Cl/Si(100)-(2×1) (1 ML, one Cl per dimer atom), surface Si atom (bonded to 3 Si, and to O of the adsorbate; 1.9 Å below the adsorbate-free surface's top heavy atom) beside reacted BuPO3H2 (bonded to the surface, from which Cl came loose), adsorption density 0.42 nm⁻² by r2SCAN ΔSCF on r2SCAN+rVV10 geometries (remark: its lab check passed, but had no case like this; other products may be lower) => Si 2p3/2 binding energy (referenced to the vacuum level of the adsorbate-free surface, calibrated to one measured line) 106.18 eV, Si 2p3/2 chemical shift referenced to the substrate's own Si 2p3/2 line 1.25 eV, Si 2p3/2 initial-state shift vs. the substrate line 0.96 eV, final-state (screening) contribution to the Si 2p3/2 binding energy shift from the substrate line 0.29 eV